Ru₃MnV₂ (space group P4/mmm, No. 123) / PET-OMat-S (machine-learned potential) (remark: not the ground state) / cell volume per atom 13.7 Å³/atom
NiAs-type aluminum phosphide / r2SCAN+D3(BJ) (remark: doubtful) / near-Fermi-level density of states (DOS, window half-width ≈ 0.4 eV) 0.171 states/eV per atom